Computed values

| formula | space group | case | method | remark | result |
|---|---|---|---|---|---|
| rutile tungsten dioxide | - | point defect N_O, 25% N | WC | - | electronic DOS in a window of about ±0.4 eV centered on the Fermi energy 0.428 states/eV per atom |
| NaLiAl2O4 | C2221 | - | DFT (PBEsol) | - | electron effective mass m* 0.45 m_e |
| Pb5SnS4Se2 | P1 | neutral Pb vacancy (site 4 of 5), 36-atom cell | DFT-LDA | - | calculated highest occupied to lowest unoccupied eigenvalue gap 0.000 eV |
| YCI | No. 12 | nanosheet, 1 layer | PBE+rVV10L | - | workfunction 4.40 eV |
| GeSi3C3Sn | No. 25 | - | PBE+D3(BJ) | doubtful: it includes the strain energy of another functional's geometry | formation energy per atom 0.23 eV/atom |
| SnTl2Hf4 | No. 65 | - | SCAN | doubtful: it includes the strain energy of another functional's geometry | formation energy per atom -0.01 eV/atom |
| Ga2AlScO6 | No. 146 | - | B3LYP | doubtful: it includes the strain energy of another functional's geometry | enthalpy of mixing ΔH_mix from the R3c end members AlGaO3 and ScGaO3 13.16 meV atom⁻¹ |
| Al2NiCo | - | (110)-oriented film, about 8 Å thick, with In for the outermost Al | DFT (PBE) | - | electronic DOS in a window of about ±0.2 eV centered on the Fermi energy 0.591 states/eV per atom |
| AlAg3 | No. 139 | (100) surface, 4.0 Å film | DFT (PBEsol) | doubtful: the k-mesh, or the interpolation on it, may be too coarse | workfunction 4.47 eV |
| Fe6Mn | No. 12 | - | DFT (PBEsol) | - | cell parameter a 8.821 angstrom; unit-cell edge length b 2.778 angstrom; unit cell dimension c 6.252 angstrom; mass density 8.537 g/cm3; mean nearest-neighbor separation 2.407 angstrom; ∠(a, c) of the conventional cell 98.08 deg |
| MoTi | No. 65 | (010) surface, 4.6 Å film | WC | doubtful: it includes the strain energy of another functional's geometry | surface energy 2.44 J m-2 |
| Zn3CdS4 | No. 215 | point defect Cd_Zn^0, 32-atom cell, from the pure elements | PET-OMAD-S (machine-learned potential) | - | formation enthalpy 0.44 eV |
| Ru2GeSi | No. 4 | (100) surface, 4.8 Å film | r2SCAN meta-GGA | - | workfunction 4.54 eV |
| nevskite (bismuth monoselenide) | No. 164 | point defect Te_Se (site 1 of 3), 1 in 18 | B3LYP | - | calculated widest gap in the density of states around EF 0.500 eV; calculated highest occupied to lowest unoccupied eigenvalue gap 0.500 eV |
| ScSbSeTe2 | R3m | sheet, 1 layer | vdW-DF-C09 | - | cleavage energy 0.55 J m-2 |
| Cd2I3Cl | No. 166 | - | PBEsol+D3 | - | electron effective mass m* 0.56 m_e |